Calculated properties

According to AMSET (r2SCAN's bands fitted to HSE06's, with spin-orbit coupling), tetragonal In8Ga3AlAs12 (I-4) (temperature: 300, bands: hse06, carriers: electrons, doping: 19) has an AMSET thermopower at n = 10¹⁹ cm⁻³ and T = 300 K of -44 uV/K, a maximum n-type power factor at room temperature (AMSET) of 11.8 μW/(cm K²), a maximum n-type power factor along the best axis at room temperature (AMSET) of 12.0 μW/(cm K²), a ratio of the maximum n-type power factor along the best axis to the worst-axis power factor at the same carrier concentration (AMSET, 300 K) of 1.0 and a peak n-type ZT at room temperature with an assumed lattice thermal conductivity of 0.27.